crystal & symmetry & functional & formation energy per atom [eV/atom] \\
\hline
B4 Zr3 & Immm, #71 & PET-OMAD-S (machine-learned potential) & -0.92 \\
Au2 Co1 In2 & P3m1, #156 & PET-OMat-S (machine-learned potential) & -0.02 \\